Simulation summary

Task: estimate the DFT (PBEsol) result for SnNb2Hf in No. 11 (remark: without LO-TO splitting).
Answer: top optical phonon 234 cm⁻¹

Q: What does DFT (PBEsol) give for AlAuV4B2 in No. 38?
A: The density of states within about 0.4 eV of the Fermi level is 0.565 states/eV per atom.

Q: What does PET-OMat-S+D3(BJ) (machine-learned potential) give for ordered WS1.5Te0.5 in No. 10?
A: The volume is 19 Å³ per atom.

Q: What does r2SCAN meta-GGA give for AlScY2O6 in No. 14?
A: The volume is 11 Å³ per atom.

Q: What does DFT (PBEsol) give for Zn4AgSr5 in No. 123 (remark: without LO-TO splitting)?
A: The top optical phonon is 121 cm⁻¹.

Q: What does AM05 give for Hg at the Cu position in A-site-ordered perovskite Cu3Fe4LuO12 (1 in 6)?
A: The density of states within about 0.4 eV of the Fermi level is 0.566 states/eV per atom, the net spin moment of the cell is 22.55 μB and the largest spin moment on one atom is 2.602 μB.

Task: estimate the LDA+U result for Cu2SrBaO8 in No. 1.
Answer: mean electron mass 2.32 electron masses

Q: What does r2SCAN meta-GGA give for a neutral Mo-on-V antisite in Ta2V3Mo in R-3m (24-atom cell)?
A: The density of states within about 0.4 eV of the Fermi level is 0.532 states/eV per atom.

Q: What does LAK give for MgLa2Si2 in P4/mbm?
A: The density of states within about 0.4 eV of the Fermi level is 0.314 states/eV per atom.

Task: estimate the r2SCAN meta-GGA result for a neutral B interstitial in Mo8Ga40Ge in R-3 (49-atom cell).
Answer: calculated gap between filled and empty levels 0.000 eV

Task: estimate the r²SCAN+SOC result for PtRh3Ir3 in No. 148.
Answer: calculated band gap 0.0 eV

Task: estimate the r²SCAN+SOC result for a neutral missing Al atom (site 3 of 4) in Al8Cu4Zr in No. 71 (26-atom cell).
Answer: density of states within about 0.4 eV of the Fermi level 0.267 states/eV per atom